ωB97M-V//ωB97X-D3(BJ) gives dissociative electron attachment to gas-phase Ru(NH2)2 producing Ru(NH2)⁻ and NH2 (remark: not checked against measurements; a ground state's spin is unsure; spin-contaminated) a 0 K thermochemical threshold energy of 2.35 eV.
B2GP-PLYP-D3(BJ)//ωB97X-D3(BJ) predicts that the gas-phase dissociative electron attachment e⁻ + AlMe2(OAc) → AlMe2 + OAc⁻ (remark: not checked against measurements) has a 0 K thermochemical threshold energy of 2.80 eV.
r2SCAN-D4//ωB97X-D3(BJ) predicts that the Mo(CO)2⁻ + Br dissociation channel of electron attachment to an isolated MoBr(CO)2 molecule (remark: not checked against measurements; a ground state's spin is unsure) has a 0 K thermochemical threshold energy of 2.36 eV.
CCSD(T)//ωB97X-D3(BJ) predicts that the dissociative (e,2e) reaction of gas-phase RuCl2Br leading to neutral RuClBr and the Cl⁺ ion (remark: not checked against measurements) has a 0 K thermochemical threshold energy of 15.34 eV.